Simulation summary

[r²SCAN] WHfMgO₆ (P4₂nm, tetragonal) (remark: signs depend on the cell's orientation): electronic part of the linear electro-optic coefficient r33 = -0.44 pm/V, electronic part of the linear electro-optic coefficient r13 = -0.06 pm/V, electronic part of the linear electro-optic coefficient r51 = -0.06 pm/V